Simulation summary

We ran WC on orthorhombic Al<sub>3</sub>As<sub>4</sub>In<sub>3</sub>P<sub>2</sub> (C222, #21) (remark: doubtful: it includes the strain energy of another functional's geometry) and found that its ΔE<sub>f</sub> is -0.34 eV per atom.

We ran PBE+D3(BJ) on a (11-20)-oriented surface of trigonal NPPbZn (P3m1, #156) (3.8 Å film) and found that its E<sub>vac</sub> − E<sub>CBM</sub> is 4.72 eV.